Calculated properties

According to r2SCAN+rVV10, NaNpCl4 (Imma, No. 74) has a volume of 30.7 Å³ per atom.